First-principles data

LDA run on B2 TiRu (space group Pm-3m), +2% (110) biaxial strain finished: mean density of states in a window of roughly ±0.2 eV centred on EF = 0.267 states/eV per atom, ⟨vF⟩ = 7.048 10⁵ m/s, direction-averaged Drude plasma frequency = 4.904 eV, ρ0λ averaged over transport directions = 14.51 10⁻¹⁶ Ω m²
PBEsol run on Cu1 Ru1 Ti2 (space group P4/mmm) finished: mean density of states in a window of roughly ±0.2 eV centred on EF = 0.941 states/eV per atom, ⟨vF⟩ = 2.729 10⁵ m/s, Voigt–Reuss–Hill shear modulus = 67.76 GPa, Young's modulus (Voigt–Reuss–Hill average) = 180.9 GPa, elastic stiffness coefficient c11 = 285.7 GPa, elastic stiffness coefficient c12 = 147.5 GPa
PBEsol run on Ti2AlN MAX phase, -1.2% (0001) biaxial strain finished: mean density of states in a window of roughly ±0.2 eV centred on EF = 0.454 states/eV per atom, E(ε) − E(0) = 4.130 meV per atom, average in-plane stress (tensile positive) = -4.328 GPa
PBE run on Ge2 Ta1 Ti1 (space group Pmmm) finished: mean density of states in a window of roughly ±0.2 eV centred on EF = 0.742 states/eV per atom, ⟨vF⟩ = 3.844 10⁵ m/s
WC run on elemental sodium (space group Im-3m), under 4 GPa finished: mean density of states in a window of roughly ±0.2 eV centred on EF = 0.381 states/eV per atom, ⟨vF⟩ = 11.64 10⁵ m/s, direction-averaged Drude plasma frequency = 6.972 eV, ρ0λ averaged over transport directions = 11.47 10⁻¹⁶ Ω m²; vs experiment: Na (bcc, Im-3m) at ambient pressure: plasma energy = 5.71 eV (optical)
TPSS run on PtSnO2 (space group R-3m) finished: mean density of states in a window of roughly ±0.2 eV centred on EF = 0.431 states/eV per atom, ⟨vF⟩ = 4.366 10⁵ m/s
PBEsol run on Na2 Zn1 (space group I4/mcm) finished: mean density of states in a window of roughly ±0.2 eV centred on EF = 0.379 states/eV per atom, Voigt–Reuss–Hill shear modulus = 9.94 GPa, Young's modulus (Voigt–Reuss–Hill average) = 25.12 GPa, elastic stiffness coefficient c11 = 23.30 GPa, elastic stiffness coefficient c12 = 12.66 GPa, elastic stiffness coefficient c13 = 9.33 GPa
r²SCAN run on N1 Sc1 Ti2 (space group P6_3/mmc) finished: mean density of states in a window of roughly ±0.2 eV centred on EF = 0.974 states/eV per atom
AM05+SOC run on sodium auride (space group Fd-3m) finished: mean density of states in a window of roughly ±0.2 eV centred on EF = 0.309 states/eV per atom, ⟨vF⟩ = 7.324 10⁵ m/s
PBEsol run on Ag1 Ni1 (space group P-3m1), at the lattice parameters of RuNi finished: mean density of states in a window of roughly ±0.2 eV centred on EF = 0.940 states/eV per atom, ⟨vF⟩ = 2.790 10⁵ m/s, electron spin polarization in an energy window around EF = -58.45 %, largest local magnetic moment (spin contribution) = 0.475 μB
PBEsol run on half-Heusler MgAuSn (space group F-43m) finished: mean density of states in a window of roughly ±0.2 eV centred on EF = 0.340 states/eV per atom, ⟨vF⟩ = 10.11 10⁵ m/s, Voigt–Reuss–Hill shear modulus = 30.58 GPa, Young's modulus (Voigt–Reuss–Hill average) = 81.12 GPa, elastic stiffness coefficient c11 = 111.3 GPa, elastic stiffness coefficient c12 = 61.24 GPa
PBEsol run on δ-AuSn (space group P63/mmc), +1.6% biaxial strain in the (11-20) plane finished: mean density of states in a window of roughly ±0.2 eV centred on EF = 0.339 states/eV per atom, ⟨vF⟩ = 11.30 10⁵ m/s, direction-averaged Drude plasma frequency = 7.324 eV, ρ0λ averaged over transport directions = 11.00 10⁻¹⁶ Ω m², E(ε) − E(0) = 3.392 meV per atom, average in-plane stress (tensile positive) = 1.491 GPa
PBE+SOC run on rhombohedral Sb (space group R-3m), at 2 GPa (remark: doubtful) finished: mean density of states in a window of roughly ±0.2 eV centred on EF = 0.073 states/eV per atom
LDA run on HfGa2 (space group P6/mmm) finished: mean density of states in a window of roughly ±0.2 eV centred on EF = 0.379 states/eV per atom, ⟨vF⟩ = 5.940 10⁵ m/s
PBEsol run on B2 LuAu, +3% (001) biaxial strain finished: mean density of states in a window of roughly ±0.2 eV centred on EF = 0.486 states/eV per atom, ⟨vF⟩ = 6.994 10⁵ m/s, direction-averaged Drude plasma frequency = 5.802 eV, in-plane Drude plasma frequency = 5.888 eV, c-axis Drude plasma frequency = 5.624 eV, ρ0λ averaged over transport directions = 11.71 10⁻¹⁶ Ω m²
PBE run on WMoN (space group I-4m2), on the lattice of TiMoN finished: mean density of states in a window of roughly ±0.2 eV centred on EF = 0.635 states/eV per atom
r²SCAN run on vanadium aluminium carbide MAX phase finished: mean density of states in a window of roughly ±0.2 eV centred on EF = 0.544 states/eV per atom
PBEsol run on rock-salt ZrC (space group Fm-3m) finished: mean density of states in a window of roughly ±0.2 eV centred on EF = 0.153 states/eV per atom, ⟨vF⟩ = 5.633 10⁵ m/s, direction-averaged Drude plasma frequency = 3.193 eV, ρ0λ averaged over transport directions = 31.21 10⁻¹⁶ Ω m²
PBEsol run on L12 LuPd3 finished: mean density of states in a window of roughly ±0.2 eV centred on EF = 0.645 states/eV per atom, ⟨vF⟩ = 3.867 10⁵ m/s, Voigt–Reuss–Hill shear modulus = 67.42 GPa, Young's modulus (Voigt–Reuss–Hill average) = 177.0 GPa, elastic stiffness coefficient c11 = 216.5 GPa, elastic stiffness coefficient c12 = 128.0 GPa
optB88-vdW run on Al1 C2 W1 (space group P3m1) finished: mean density of states in a window of roughly ±0.2 eV centred on EF = 0.450 states/eV per atom, ⟨vF⟩ = 3.064 10⁵ m/s
PBEsol run on hexagonal rhenium diboride, +1% [0001] uniaxial strain finished: mean density of states in a window of roughly ±0.2 eV centred on EF = 0.219 states/eV per atom, direction-averaged Drude plasma frequency = 6.135 eV, in-plane Drude plasma frequency = 4.547 eV, c-axis Drude plasma frequency = 8.459 eV, ρ0λ averaged over transport directions = 10.73 10⁻¹⁶ Ω m², (ρλ)_ab = 17.12 10⁻¹⁶ Ω m²
RPBE run on WMo (space group P21/m) finished: mean density of states in a window of roughly ±0.2 eV centred on EF = 0.515 states/eV per atom, ⟨vF⟩ = 7.344 10⁵ m/s
r2SCAN+SOC run on yttrium disilicide (space group P6/mmm) finished: mean density of states in a window of roughly ±0.2 eV centred on EF = 0.567 states/eV per atom, ⟨vF⟩ = 7.172 10⁵ m/s, direction-averaged Drude plasma frequency = 7.088 eV, in-plane Drude plasma frequency = 7.758 eV, c-axis Drude plasma frequency = 5.509 eV, ρ0λ averaged over transport directions = 7.759 10⁻¹⁶ Ω m²
PBEsol run on hcp elemental cadmium, -0.8% [0001] uniaxial strain finished: mean density of states in a window of roughly ±0.2 eV centred on EF = 0.225 states/eV per atom, ⟨vF⟩ = 13.98 10⁵ m/s, direction-averaged Drude plasma frequency = 8.069 eV, in-plane Drude plasma frequency = 7.816 eV, c-axis Drude plasma frequency = 8.550 eV, ρ0λ averaged over transport directions = 11.85 10⁻¹⁶ Ω m²
LDA run on B2 ScRu (space group Pm-3m), -1% biaxial strain in the (001) plane finished: mean density of states in a window of roughly ±0.2 eV centred on EF = 0.846 states/eV per atom, ⟨vF⟩ = 5.534 10⁵ m/s, direction-averaged Drude plasma frequency = 7.758 eV, in-plane Drude plasma frequency = 7.780 eV, c-axis Drude plasma frequency = 7.714 eV, ρ0λ averaged over transport directions = 6.110 10⁻¹⁶ Ω m²
LDA run on Ag1 Al3 (space group Pm-3m), at the lattice parameters of CuAl3 finished: mean density of states in a window of roughly ±0.2 eV centred on EF = 0.333 states/eV per atom
PBE run on Pt1 Ta2 W1 (space group P4/mmm) finished: mean density of states in a window of roughly ±0.2 eV centred on EF = 0.791 states/eV per atom, ⟨vF⟩ = 3.844 10⁵ m/s
WC run on hcp lanthanum metal (space group P6_3/mmc) finished: mean density of states in a window of roughly ±0.2 eV centred on EF = 1.744 states/eV per atom
AM05 run on face-centered cubic elemental lead, under 2 GPa finished: mean density of states in a window of roughly ±0.2 eV centred on EF = 0.473 states/eV per atom, ⟨vF⟩ = 14.93 10⁵ m/s
LDA run on 3R-calcium disilicide (space group R-3m), -2.4% [1-100] uniaxial strain finished: mean density of states in a window of roughly ±0.2 eV centred on EF = 0.241 states/eV per atom, ⟨vF⟩ = 4.171 10⁵ m/s
PBEsol run on CsCl-type PdCa finished: mean density of states in a window of roughly ±0.2 eV centred on EF = 0.386 states/eV per atom, ⟨vF⟩ = 6.427 10⁵ m/s, Voigt–Reuss–Hill shear modulus = 20.95 GPa, Young's modulus (Voigt–Reuss–Hill average) = 56.58 GPa, elastic stiffness coefficient c11 = 79.10 GPa, elastic stiffness coefficient c12 = 54.82 GPa
TPSS run on L12 ZrAl3 (space group Pm-3m) finished: mean density of states in a window of roughly ±0.2 eV centred on EF = 0.444 states/eV per atom, ⟨vF⟩ = 7.505 10⁵ m/s